Calculated properties

Compound & Symmetry & System & Method & Remark & Result \\
\hline
β-Si3N4(0001) with 6.0 NH2 and 6.0 NH per nm² & - & band of the antisymmetric N-H stretch of NH2 bonded to Si (one mode per cell) at the reacting site before the step N-HfCl3* + NH3 → N-HfCl2(NH2)* + HCl (earlier: HfCl4 binds at N-H and loses Cl as HCl), 1.5 nm² cell & r2SCAN+rVV10 & - & mean length of the bonds involved in the stretch 1.008 Å; Cartesian interatomic force constant along the bond 43.1 eV/Å² \\
gaseous ScCp2(SMe) & - & - & PBE0-D3(BJ) & - & dipole moment 2.55 D; energy of the highest occupied molecular orbital -6.15 eV; computed E_gap (HOMO-LUMO) 4.65 eV; zero-point vibrational energy 546.2 kJ mol⁻¹; molar entropy under standard conditions of pressure, 298 K 483 J/(mol K); harmonic wavenumber of the strongest infrared band 808 1/cm \\
bare alpha-Al2O3 (0001) & - & C atom (in C5HF6O2; bonded to H and 2 C) of reacted hexafluoroacetylacetone (enol) (split into C5HF6O2 (on Al) and H (on O)), coverage 0.73 per nm² & r2SCAN ΔSCF on r2SCAN+rVV10 geometries & its lab check passed, but had no case like this; other products may be lower; less sure, as electrons probably drifted into a level that the hole pulls down & binding energy E_b of the carbon 1s level with respect to the vacuum level of the surface without adsorbates (calibrated to one measured line) 290.88 eV \\
a-In-Ga-O (cation ratio In:Ga = 3:1) & - & nearest metal to an H on metal at an O vacancy holding one H (charge -1; with two electrons trapped on metals) & LAK on r2SCAN geometries & such values missed their lab check; a learned potential made the glass; most sites may ionize in a larger cell; some sites include a lasting rearrangement of the glass; most sites are probably less stable than at charge +1 & mean absolute ⁷¹Ga quadrupolar coupling constant C_Q over 5 sites where that atom is Ga 16.3 MHz; minimum magnitude of C_Q(⁷¹Ga) over 5 such Ga sites 10.7 MHz; maximum absolute ⁷¹Ga quadrupolar coupling constant C_Q among 5 sites where that atom is Ga 22.9 MHz; standard deviation (1σ) of the magnitude of the ⁷¹Ga quadrupolar coupling constant C_Q over 5 sites where that atom is Ga 4.5 MHz \\
undercoordinated Si site (one dangling bond, three bonds to C) occupied by Sb instead of Si near the interface of SiO2 on {0001}-oriented 4H-SiC & - & 0.8 Å into the 4H-SiC from interface 1, the Si face, (0001), of 4H-SiC against SiO2 & HSE06 hybrid DFT & one site in one model & integrated spin density in charge state 0 0.00 μ_B; d_min of the Sb atom (bond to C, q = 0) 2.143 Å; IAO atomic charge of Sb for the defect in charge state 0 0.84 e \\
C–H bond cleavage in adsorbed 1,3-cyclohexadiene to give cyclo[CH2CHCHCHCHCH]* and H* on Ni(111) & - & chd: 1,3-cyclohexadiene & rev-vdW-DF2 & this method missed its lab check & activation barrier relative to the adsorbed reactant 0.15 eV; E_a,app (from the gas-phase reactant) -1.65 eV \\
HF on Ru(0001) with 9.8 preadsorbed F atoms per nm² & - & 1.02 nm² cell & RPBE//rev-vdW-DF2 & the same calculation in rev-vdW-DF2 missed its lab check on clean surfaces; an adsorbed state may be short-lived & surface binding energy of the adsorbate, E_b (negative if bound) -0.25 eV \\
HfO2:(Ta,N) in the polar Pca2₁ phase, 12.5% cation-site Ta and 6.25% anion-site N & - & stress-free, one quasi-random Hf28Ta4O60N4 cell, single domain, axis 1 the long one and 3 along the polarization as counted from fluorite & r2SCAN+rVV10 & not checked against measurements & stiffness tensor element c44 98 GPa; stiffness tensor element c55 99 GPa; stiffness tensor element c66 141 GPa \\
amorphous SiO2 with 4.1 OH per nm² & - & bis(cyclopentadienyl)cobalt adsorbed on a full inhibitor layer of acetic acid (bound by AcOH + OH* → C2H3O2* + H2O; 3.4 per nm²), 1.45 nm² cell, gas at 10 Pa & transition-state theory on rev-vdW-DF2//r2SCAN+rVV10 & not checked against measurements; one patch of a glass that a learned potential made; the slab has a lower form; with estimated vibrations & common logarithm of the fraction of sites occupied by the intact molecule at equilibrium at 250 °C, disregarding reactions -7.8 \\
amorphous 5:1:3 indium-gallium-zinc oxide & - & In atom (bonded to 6 O; 3.40 Å from the defect) at interstitial H (charge -1; as H on metal; nearest metals In at 1.8 Å, In at 2.3 Å, In at 2.4 Å, Zn at 2.7 Å and In at 3.4 Å) & HSE06 on r2SCAN geometries & such values missed their lab check, which had only other elements; a learned potential made the glass; usually not the lowest form at this charge; includes a lasting rearrangement of the glass & C_Q(¹¹⁵In) -156 MHz \\
LaLuO3 in its perovskite form & - & (001) film at -1% biaxial strain, space group P21/m, pseudocubic axes a ≤ b & DFT-LDA & the same calculation in PBEsol on the r2SCAN+rVV10 structure missed its lab check & optical dielectric constant ε_opt (E ∥ a) 4.74; ion-clamped dielectric constant along b 4.53; ε_∞ along c 4.76 \\
aqueous-phase rupture of the Si–O linkage in Si(OH)3-OSiH3, a cluster mimicking SiO2, by a pair of HF molecules & - & 3 further explicit waters, etchant at 1 mol/L, its parts already together, associative path & DLPNO-CCSD(T)/CBS//B3LYP-D4 plus ωB97M-V/SMD solvation & this method missed its lab check & Δ‡G at 25 °C (greatest increase from the reactants or any preceding local minimum) 66.6 kJ mol⁻¹; base-10 logarithm of the per-bond Eyring rate in s⁻¹ at 25 °C and a pre-associated etchant concentration of 1 mol L⁻¹ 1.1 \\
otherwise hydrogen-covered (000-1) face of 4H-SiC with bilayer steps & - & reaction N2(g) → N2* (addition to dangling bonds; one N atom bonds to each site) at an atom of a step's edge and a top atom bonded to it (bare Si and bare C), 2.62 nm² cell & r2SCAN+rVV10 & not checked against measurements & energy of adsorption before reaction, with negative values for bound states -0.17 eV; reaction energy relative to the separated reactants 0.85 eV \\
Fe interstitial within a freestanding 2H-MoSe2 monolayer & - & - & HSE06 hybrid DFT & the same atoms are lower as another defect; such sites, shapes and spins missed their lab check & total magnetic moment (spin only) in charge state +1 3 μ_B; Fe–Se bond length to the nearest neighbor (q = +1) 2.26 Å; h_Fe above the outer atomic plane (q = +1) 0.07 Å; Bader net charge on iron in charge state +1 0.41 e; total magnetic moment (spin only) in charge state 0 4 μ_B; Fe–Se bond length to the nearest neighbor (q = 0) 2.25 Å \\
gas-phase ion-pair formation e⁻ + AlMe2(SiH3) → AlMe2⁺ + SiH3⁻ + e⁻ & - & - & ωB97M-V//ωB97X-D3(BJ) & not checked against measurements & thermodynamic energy threshold E_thr at 0 K 7.63 eV \\
one Ni atom on a perfect InSe monolayer without a substrate & - & - & rev-vdW-DF2 on r2SCAN+rVV10 geometries & the same calculation in r2SCAN+rVV10 missed its lab check & binding energy at the most stable site, relative to the free atom (positive = bound) 3.93 eV; E_TS (through-sheet penetration, free atom = 0) -2.63 eV \\
second transition state in the aqueous cleavage of the Si-Cl bond of Si(SiH3)3-Cl (a cluster model of silicon after a halogen's etch) by water (helped by NH3) & - & 3 further explicit waters, etchant at 1 mol/L, associative path; at this point: Si-Cl breaks and 2 H transfers & B3LYP-D4/C-PCM & - & length of the Si–Cl bond to the leaving group 2.802 Å; magnitude of the imaginary vibrational frequency 832 1/cm \\
hexagonal indium nitride & - & F interstitial & HSE06 hybrid DFT & an unsure finite-size correction; a lower state may be missing; may be too deep; a charge may not be stable; this method missed its lab check & E(0/-1) - E_VBM 0.11 eV; E_CBM - E(0/-1) 0.57 eV \\
the product complex of the gas-phase ligand exchange Rh(CH2CHCH2)3 + AlCl3 → Rh(CH2CHCH2)2Cl + Al(CH2CHCH2)Cl2 & - & singlet & ωB97X-D3(BJ) & - & Rh–C distance (bond broken in the reaction) 4.63 Å; rhodium-carbon bond order from Mayer analysis for the bond that the reaction breaks 0.00; Al–Cl distance (bond broken in the reaction) 2.22 Å; aluminum-chlorine bond order from Mayer analysis for the bond that the reaction breaks 0.74; Rh–Cl distance (bond formed in the reaction) 2.51 Å; Rh–Cl Mayer BO (bond made in the reaction) 0.43 \\
pseudomorphic Ru/ZrN(100) with a clean substrate surface & - & 3 monolayers & r2SCAN+rVV10 & - & surface work function 4.33 eV; shortest distance between the first layer and substrate N atoms 2.09 Å; Bader charge per atom in the first layer -0.24 e; unsigned Hirshfeld spin moment per atom in the outermost layer 0.75 μ_B; top-layer d-band center, ε_d − E_F -1.32 eV \\
iridium cluster (n = 3) on a monolayer WS2 support & - & lowest flat-lying form & r2SCAN+rVV10 & - & minimum Ir–Ir distance within the cluster 2.39 Å; minimum distance to surface S atoms 2.16 Å; Q_Bader of the cluster 0.19 e; cluster-projected net spin moment, Hirshfeld scheme 0.9 μ_B; energy to detach the cluster from the support with its shape held frozen (positive if bound) 3.56 eV \\
an isolated pair of neutral H and Sr atoms & - & lowest electronic state found, head-on collision, by centre-of-mass energy & scalar-relativistic CCSD(T) & not checked against measurements & apsis of the collision at 3000 eV 0.0933 Å \\
Ta on Mo's site in free-standing monolayer 2H-MoS2 & - & - & r2SCAN+rVV10+SOC & such values missed their lab check & E(+1/0) - E_VBM -0.31 eV; E_CBM - E(+1/0) 2.04 eV; (+1/0) charge transition level relative to the vacuum level -6.44 eV; E(0/-1) - E_VBM 0.51 eV; E_CBM - E(0/-1) 1.21 eV; (0/-1) charge transition level relative to the vacuum level -5.61 eV \\
Mo(110) with 0.9×10¹⁴ Cl/cm² on its terrace & - & etch step *Mo + *Cl → MoCl(g) (the Mo is an adatom, and takes Cl from the terrace), 1.12 nm² cell & r2SCAN+rVV10 & not checked against measurements; the open-shell product is less sure & reaction energy to the separated products 5.54 eV; product desorption energy 5.04 eV \\
ordered PbZr0.5Ti0.5O3 & #160 & As substituting for O, on the 9b site with 1 Zr + 1 Ti + 1 Pb neighbours at a mean 2.19 Å & r2SCAN meta-GGA & - & nearest-neighbor As-O distance (charge state +5) 1.78 Å; As off-site displacement, q = +5 1.82 Å; nearest-neighbor As-O distance (charge state +3) 1.82 Å; As off-site displacement, q = +3 0.93 Å; nearest-neighbor As-Ti distance (charge state -1) 2.37 Å; As off-site displacement, q = -1 0.44 Å \\
amorphous 4:2:3 indium-gallium-zinc oxide & - & Zn atom (bonded to 3 O; 3.50 Å from the defect) at an O vacancy holding one H (charge +1; as H on metal; the missing O was bonded to 2 In and 2 Zn; nearest metals Zn at 1.8 Å, Zn at 1.9 Å, In at 2.0 Å, In at 2.6 Å and In at 3.7 Å) & HSE06 on r2SCAN geometries & such values missed their lab check; a learned potential made the glass & C_Q (e²qQ/h) of ⁶⁷Zn 48.4 MHz \\
model 2 of the SiO2/Si(001) interface & - & Si atom (bonded to 4 Si at 2.34 to 2.39 Å; 2.3 Å from the defect's centre; 1.5 Å into the Si from the interface) at an O vacancy with added H (charge +1; 1.3 Å into the Si from the interface) in a stack & r2SCAN ΔSCF on HSE06 geometries & atoms' shifts narrowly missed their lab check; one small model of the interface; the frozen core made Si's shifts 12% too large in test molecules & Si 2p core-level shift relative to the mean binding energy inside defect-free Si 0.41 eV \\
ordered Hf0.5Zr0.5O2 & #7 & W substituting for Hf next to F substituting for O, an ordered alloy, in its lowest form at each charge & r2SCAN meta-GGA & not checked against measurements & Ω_rel for q = -1 with E_F at the valence-band maximum 5.1 Å³; relaxation volume in charge state -1 with the Fermi level at the conduction band minimum 3.1 Å³ \\
bare tungsten(110) & - & reaction Hf(OtBu)4 → C16H35HfO4* + H* (by C-H scission; Hf(OtBu)4 = tetrakis(tert-butoxo)hafnium), 1.48 nm² cell, gas at 10 Pa & transition-state theory on optB88-vdW//r2SCAN+rVV10 & r2SCAN+rVV10 missed its lab check on sticking probabilities & log10 of the site-normalized net reaction rate in s⁻¹ at 150 °C, with competing channels neglected 4.1; log10 of the site-normalized net reaction rate in s⁻¹ at 250 °C, with competing channels neglected 4.0; log10 of the site-normalized net reaction rate in s⁻¹ at 350 °C, with competing channels neglected 4.0; log10 of the site-normalized net reaction rate in s⁻¹ at 450 °C, with competing channels neglected 4.0 \\
the reactant complex of the gas-phase protolysis SnCl2 + N2H4 → Sn(NH2NH)Cl + HCl & - & singlet & ωB97X-D3(BJ) & - & Sn–Cl distance (bond broken in the reaction) 2.41 Å; tin-chlorine bond order from Mayer analysis for the bond that the reaction breaks 0.83; H–N distance (bond broken in the reaction) 1.02 Å; hydrogen-nitrogen bond order from Mayer analysis for the bond that the reaction breaks 0.98; Sn–N distance (bond formed in the reaction) 2.35 Å; Sn–N Mayer BO (bond made in the reaction) 0.40 \\
a 5-layer stack of BN in Ab Bc Cb Bc Cb stacking & - & sites lettered from the bottom, anions in capitals & HSE06 on r2SCAN+rVV10 geometries & not checked against measurements & E_C(M) − E_vac,top -1.048 eV; proportion of the conduction-band-edge state localised in layer 1 from the bottom 6 %; proportion of the conduction-band-edge state localised in layer 2 from the bottom 23 %; proportion of the conduction-band-edge state localised in layer 3 from the bottom 39 %; proportion of the conduction-band-edge state localised in layer 4 from the bottom 25 %; proportion of the conduction-band-edge state localised in layer 5 from the bottom 6 % \\
isolated neutral Fe–Ir atom pair & - & lowest electronic state found, the interaction energy over the bare nuclei's repulsion & scalar-relativistic r2SCAN & not checked against measurements & screening function φ(0.7 Å) 0.0174; screening function φ(0.8 Å) 0.0112; screening function φ(0.9 Å) 0.00727 \\